DFT results

## scheelite HoAsO₄
r²SCAN+rVV10 results
volume: 11.3 Å³ per atom

## CaAuO2 (space group C2/m)
r²SCAN results
shear modulus: 40 GPa
Young's modulus: 108 GPa

## Ba₂Bi₃ intermetallic (space group Immm), (112) face
r²SCAN+rVV10 results
surface energy: 0.53 J/m²

## BiMgO3 (space group R3)
Boltzmann equation in r²SCAN results
share of the lattice thermal conductivity that is tunnelling between modes at 300 K by the Boltzmann equation in r2SCAN: 12.00 %
ratio of the best direction's lattice thermal conductivity to the worst's at 300 K by the Boltzmann equation in r2SCAN: 1.03
lattice thermal conductivity in its worst direction at 300 K by the Boltzmann equation in r2SCAN: 3.49 W/(m K)
mean width of the phonons, as a share of their frequency, at 300 K by the Boltzmann equation in r2SCAN: 3.10 %
mean lattice thermal conductivity in r2SCAN at 300 K: 3.53 W/(m K)

## Be₂Sn₂As₃P (space group C2)
r²SCANh results
volume: 21.5 Å³ per atom

## CdGa₄Sb₄Se (space group R3m)
r²SCAN+rVV10 results
lattice thermal conductivity along a at 300 K by the Boltzmann equation in r2SCAN: 12.83 W/(m K)
lattice thermal conductivity along b at 300 K by the Boltzmann equation in r2SCAN: 12.83 W/(m K)
lattice thermal conductivity along c at 300 K by the Boltzmann equation in r2SCAN: 7.74 W/(m K)
free path beyond which half of the heat is carried at 300 K by the Boltzmann equation in r2SCAN: 125.1 nm
mean lattice thermal conductivity with one isotope of each element at 300 K by the Boltzmann equation in r2SCAN: 11.35 W/(m K)
share of the heat-carrying phonons' scattering that is by four-phonon collisions at 300 K by the Boltzmann equation in r2SCAN: 17.6 %

## BaSr4O5 (space group R-3m), temperature: 300
r²SCAN results
lattice thermal conductivity in its best direction at 300 K by the Boltzmann equation in r2SCAN: 4.90 W/(m K)
mean lattice thermal conductivity with one isotope of each element at 300 K by the Boltzmann equation in r2SCAN: 4.67 W/(m K)
share of the heat-carrying phonons' scattering that is by four-phonon collisions at 300 K by the Boltzmann equation in r2SCAN: 10.8 %
free path beyond which half of the heat is carried at 300 K by the Boltzmann equation in r2SCAN: 21.6 nm
lattice thermal conductivity along a at 300 K by the Boltzmann equation in r2SCAN: 4.90 W/(m K)
lattice thermal conductivity along b at 300 K by the Boltzmann equation in r2SCAN: 4.90 W/(m K)

## Zn₂AlO₂N (space group Cmc2₁)
r²SCAN+rVV10 results
net moment: 0.00 μB per atom

## BiInS3 (space group P21/m)
strained cells' levels (r²SCAN, without spin-orbit coupling) results
electrons' deformation potential: 3.0 eV

## (111) L12 Fe₃Ga surface
r²SCAN results
surface energy: 1.99 J/m²

## AgMgGaTe3 (space group C2221), temperature: 300
Boltzmann equation in r²SCAN+rVV10 results
mean lattice thermal conductivity at 300 K by the Boltzmann equation in r2SCAN: 1.80 W/(m K)
lattice thermal conductivity in its worst direction at 300 K by the Boltzmann equation in r2SCAN: 1.44 W/(m K)
ratio of the best direction's lattice thermal conductivity to the worst's at 300 K by the Boltzmann equation in r2SCAN: 1.41
mean width of the phonons, as a share of their frequency, in r2SCAN with dispersion forces at 300 K: 2.4 %
share of the lattice thermal conductivity that is tunnelling between modes at 300 K by the Boltzmann equation in r2SCAN: 5.29 %

## wurtzite-derived Mg₂SbN₃ (space group Cmc2₁)
r²SCAN+rVV10 results
lattice thermal conductivity in its best direction at 300 K by the Boltzmann equation in r2SCAN: 48.75 W/(m K)

## SrSi2 (space group P6/mmm)
Meep, on r²SCAN results
wire-grid extinction ratio at 365 nm: 23.1 dB
wire-grid transmittance at 365 nm: 66 %

## Ni₅Pt₄ intermetallic (space group I4/mmm)
r²SCAN results
net moment: 0.65 μB per atom

## SrMo2O4(AsO4)2 (space group P21/c)
DD-RSH-CAM with spin-orbit coupling results
calculated band gap: 6.16 eV

## Sc₅AsSe₄ (space group Immm)
r²SCAN results
net moment: 0.00 μB per atom